Computed values

Compound; Symmetry; System; Functional; Remark; Principal ¹¹⁵In hyperfine value (smallest in size) [MHz]; Principal ¹¹⁵In hyperfine value (middle in size) [MHz]; Principal ¹¹⁵In hyperfine value (largest in size) [MHz]
bixbyite In2O3; Ia-3; N on O's site next to N on O's site, charge +2, spin 1, about C2 symmetry, nucleus: In with 6 O at 2.12 to 2.23 Å, 4.83 Å from the atom with the most spin, mean of 2 alike; hybrid DFT (HSE06); the isotropic part lacks core polarization; 5.02; 5.12; 6.64
zinc blende InP; F-43m; Si_P defect, charge 0, spin 1/2, about Cs symmetry, nucleus: In with 1 Si at 2.55 Å and 3 P at 2.57 Å, 2.55 Å from the atom with the most spin; hybrid DFT (HSE06); "sensitive to the k-mesh; rough, as it's sensitive to the k-mesh; the isotropic part lacks core polarization"; -79.7; -80.6; -84.1
InGaZnO4; P2/m; W on In's site next to a vacancy of Zn, Ga and Zn ordered in rows, charge 0, spin 1/2, on the In site with 6 O at a mean 2.19 Å, about C1 symmetry, nucleus: In with 6 O at 2.15 to 2.23 Å, 3.34 Å from the atom with the most spin; hybrid DFT (HSE06); "sensitive to the k-mesh; the isotropic part lacks core polarization"; 405; 406; 420
diamond-cubic Ge; Fd-3m; In on Ge's site next to a vacancy of Ge, at the measured lattice, charge 0, spin 1/2, about C2h symmetry, nucleus: In with 6 Ge at 2.87 to 2.90 Å, part of the defect, 2.87 Å from the atom with the most spin; hybrid DFT (HSE06); "probably depends on the cell's size; sensitive to the k-mesh; the isotropic part lacks core polarization"; -204; -207; -222
HfO2; Pca21; In_Hf defect, charge +1, spin 1, about C1 symmetry, nucleus: In with 7 O at 2.06 to 2.44 Å, part of the defect, 2.33 Å from the atom with the most spin; hybrid DFT (HSE06); "a lower, rearranged state exists; the electron may be partly the host's own; the isotropic part lacks core polarization"; -82.6; -85.5; -86.2